Simulation summary

Calculations on LaY₂Mn₄Sn₄ [#71] with PBEsol yield a La₃Mn₄Sn₄–Y₃Mn₄Sn₄ mixing energy (Immm endmembers as reference) of -6.181 meV atom⁻¹, a polycrystalline Poisson's ratio ν (Hill average) of 0.261, a polycrystalline longitudinal elastic wave velocity vl of 4.198 km/s, a vt (polycrystal) of 2.386 km/s and a θD from elastic constants of 284.2 K.